First-principles data

Ge3SSeTe (010) [No. 8] (4.0 Å film) was studied in LDA, where its calculated bandgap energy equals 1.0 eV. Al substituting for V in YVO4 [I41/amd] (1 in 6) was studied in BEEF-vdW, where its net magnetic moment of the simulation cell (spin only) equals 2 μB and its largest local spin magnetic moment μ$_{spin}$ equals 0.337 μB. Within PET-OMAD-S (machine-learned potential), a (110) slab of MgZrPd$_{2}$ [P4/mmm] (4.5 Å film) is found to have a specific surface energy of 1.2 J/m^2. Within PBEsol, a neutral K vacancy defect in RbKAuSb [Ama2] (32-atom cell, from the pure elements) (remark: doubtful) is found to have a defect formation energy of 1.4 eV. Within PBEsol, a (11-20) slab of BaAuSn [P6$_{3}$/mmc] (9.4 Å film) is found to have a work function φ of 3.6 eV. A neutral Mo-on-Ta antisite in TaMo7 [P4/mmm] (32-atom cell) was studied in BEEF-vdW, where its near-Fermi-level density of states (DOS, window half-width ≈ 0.4 eV) equals 0.589 states/eV per atom. Within r2SCAN+rVV10, Ni substituting for Fe in HfCrFeAl [F-43m] (1 in 8) (remark: doubtful) is found to have a net magnetic moment of the simulation cell (spin only) of 26 μB and a largest local spin magnetic moment μ$_{spin}$ of 3.321 μB. A (001) slab of SrH$_{4}$N$_{2}$ [I4$_{1}$/amd] (8.2 Å film) was studied in PBEsol, where its EA equals 1.7 eV. Within LDA, a (110) slab of Rh$_{2}$In$_{5}$ [C2/m] (11.1 Å film) (remark: doubtful: it includes the strain energy of another functional's geometry) is found to have a specific surface energy of 1.3 J/m^2. Within PET-OMat-S+D3(BJ) (machine-learned potential), Ga substituting for Zn (site 1 of 5) in MgZn5SSe5 [Cm] (1 in 15) is found to have a substitutional energy of 0.8 eV. Within DD-RSH-CAM, substitutional Ag on the Ge site in Ge$_{2}$N$_{2}$O [Cm] (1 in 12) (remark: doubtful) is found to have a calculated largest energy gap near the Fermi level of 2.761 eV. A neutral Co vacancy defect (14-fold site) in FeCoAl [P3m1] (36-atom cell) was studied in r2SCAN+rVV10, where its near-Fermi-level density of states (DOS, window half-width ≈ 0.4 eV) equals 0.639 states/eV per atom, its spin polarisation near the Fermi level equals -41.55 %, its net magnetic moment of the simulation cell (spin only) equals 39.05 μB and its largest local spin magnetic moment μ$_{spin}$ equals 2.853 μB. A (311) slab of PtAg$_{3}$ [Pm-3m] (4.8 Å film) was studied in PBEsol, where its specific surface energy equals 1.4 J/m^2. S substituting for Se in NiCo2Se4 [I41/amd] (1 in 16) was studied in r2SCAN+rVV10+SOC (remark: doubtful: it includes the strain energy of another functional's geometry), where its substitutional energy equals -0.4 eV. Within r²SCAN, the (10-10) surface of Sc3RhIn3Sn2 [P-62m] (19.0 Å film) is found to have a specific surface energy of 0.8 J/m^2. A neutral Ti vacancy defect in TiCuSb [I4/mmm] (30-atom cell) was studied in r2SCAN+SOC, where its near-Fermi-level density of states (DOS, window half-width ≈ 0.4 eV) equals 0.513 states/eV per atom. Within HSE06, substitutional Cu on the Si site in gamma-Ni$_{2}$SiO$_{4}$ (1 in 4) (remark: doubtful: it includes the strain energy of another functional's geometry) is found to have a substitutional energy of 9.8 eV. Within PET-OMAD-S (machine-learned potential), substitutional S on the P site in Zr$_{4}$CuP [P4/mcc] (1 in 4) is found to have a substitutional energy of -0.2 eV. A (0001) slab of CoCu [R-3m] (16.4 Å film) was studied in HSE06, where its largest local spin magnetic moment μ$_{spin}$ equals 2.033 μB. Within HSE12, a (11-20) slab of HgSnS [P3m1] (3.9 Å film) is found to have an EA of 3.5 eV. Within PBEsol, a neutral Ru-on-Zr antisite defect in Zr$_{2}$RuGa$_{8}$ [P4/mmm] (44-atom cell) is found to have a near-Fermi-level density of states (DOS, window half-width ≈ 0.4 eV) of 0.407 states/eV per atom. A (100) slab of Mg$_{4}$Rh$_{3}$Cu [I4/mmm] (4.4 Å film) was studied in HISS, where its near-Fermi-level density of states (DOS, window half-width ≈ 0.2 eV) equals 0.306 states/eV per atom. Within r2SCAN+D3(BJ)-ATM, P substituting for As (next to 3 Al and 1 In) in In2Al2AsSb3 [Cm] (1 in 6) (remark: doubtful: it includes the strain energy of another functional's geometry) is found to have a substitutional energy of 0.2 eV. Within BEEF-vdW, Ni$_{5}$AuInCo [Immm] is found to have a magnetic moment of 0.5 Bohr magnetons per atom.